Calculated properties

* (0001) MgIrF$_6$ surface (R$\bar{3}$), terminated by a half layer of Mg, with 3 F beneath: r²SCAN height of occupied surface states above the valence-band maximum (VBM) 0.24 eV, direction-averaged surface stress (tensile positive) -0.8 N/m
* (10$\bar{1}$4) ordered Ga$_{0.5}$Al$_{0.5}$F$_3$ surface (R$\bar{3}$), terminated by 2 F, with GaAlF$_2$ beneath: r²SCAN height of occupied surface states above the valence-band maximum (VBM) 2.02 eV, direction-averaged surface stress (tensile positive) -0.1 N/m
* (001) BaAg$_2$O$_2$ surface (I4$_1$/amd), terminated by a half layer of Ag, with O beneath: r²SCAN height of occupied surface states above the valence-band maximum (VBM) 0.13 eV, surface LUMO depth below the bulk conduction band minimum 0.42 eV, direction-averaged surface stress (tensile positive) 0.0 N/m
* (100) K$_2$ReOCl$_5$ surface (Pnma), terminated by a half layer of Cl, with Cl beneath: r2SCAN+rVV10 height of occupied surface states above the valence-band maximum (VBM) 0.13 eV, direction-averaged surface stress (tensile positive) 0.0 N/m
* (110) RbNdW$_2$O$_8$ surface (C2/c), O-terminated, with 2 O beneath: r²SCAN (remark: 4f levels left out) height of occupied surface states above the valence-band maximum (VBM) 0.53 eV, direction-averaged surface stress (tensile positive) 1.2 N/m
* (110) olivine-type NaHoGeO$_4$ surface, terminated by 2 O, with GeO$_2$ beneath: r²SCAN (remark: 4f levels left out) height of occupied surface states above the valence-band maximum (VBM) 1.66 eV, surface LUMO depth below the bulk conduction band minimum 0.59 eV, direction-averaged surface stress (tensile positive) -0.5 N/m
* (010) ordered Cd$_{0.75}$Zn$_{0.25}$O surface (Pmn2$_1$), Cd$_2$O$_2$-terminated, with CdZnO beneath: r²SCAN height of occupied surface states above the valence-band maximum (VBM) 0.17 eV, direction-averaged surface stress (tensile positive) -1.1 N/m
* (010) C$_{12}$H$_8$Ca$_2$O$_6$ surface (P2$_1$/c), H-terminated, with HO$_2$ beneath: r2SCAN+rVV10 height of occupied surface states above the valence-band maximum (VBM) 0.14 eV, direction-averaged surface stress (tensile positive) 0.3 N/m
* (021) LaBiO$_4$ surface (C2/c), terminated by a half layer of O, with O, a half layer of O and O beneath: r²SCAN height of occupied surface states above the valence-band maximum (VBM) 0.67 eV, direction-averaged surface stress (tensile positive) 0.6 N/m
* (10$\bar{1}$1) Sr$_3$Te$_2$S surface (P$\bar{3}$m1), terminated by a half layer of Sr, with Te, Sr and S beneath: r2SCAN+rVV10 height of occupied surface states above the valence-band maximum (VBM) 0.16 eV, direction-averaged surface stress (tensile positive) 0.2 N/m
* (021) LuBiO$_4$ surface (C2/c), terminated by a half layer of O, with a half layer of O and O beneath: r²SCAN height of occupied surface states above the valence-band maximum (VBM) 0.43 eV, direction-averaged surface stress (tensile positive) 1.6 N/m
* (001) BaLaAgSe$_2$S surface (Cmcm), terminated by a half layer of BaAgS, with Se beneath: r2SCAN+rVV10 height of occupied surface states above the valence-band maximum (VBM) 0.18 eV, direction-averaged surface stress (tensile positive) -0.1 N/m
* (111) Cs$_3$NpO$_4$(OH)$_2$·3H$_2$O surface (C2/c), terminated by H (out of OH), with O (out of OH), H (out of OH), CsH, H, O (out of OH) and OH beneath: r²SCAN height of occupied surface states above the valence-band maximum (VBM) 0.15 eV, surface LUMO depth below the bulk conduction band minimum 0.17 eV, direction-averaged surface stress (tensile positive) 0.4 N/m
* sinoite (Si$_2$ON$_2$), (110)-oriented surface, SiN-terminated, with O beneath: r²SCAN height of occupied surface states above the valence-band maximum (VBM) 0.18 eV, surface LUMO depth below the bulk conduction band minimum 1.07 eV, direction-averaged surface stress (tensile positive) -1.2 N/m
* (10$\bar{1}$) double perovskite Y$_2$CoMnO$_6$ surface, O-terminated, with O and O beneath: r2SCAN+U height of occupied surface states above the valence-band maximum (VBM) 0.11 eV, surface LUMO depth below the bulk conduction band minimum 0.67 eV, direction-averaged surface stress (tensile positive) 1.6 N/m
* Sr2Ca2As2O (I4/mmm), (116) surface, ending in half a plane of Sr2O over As: r2SCAN+rVV10 height of occupied surface states above the valence-band maximum (VBM) 0.10 eV, direction-averaged surface stress (tensile positive) 0.1 N/m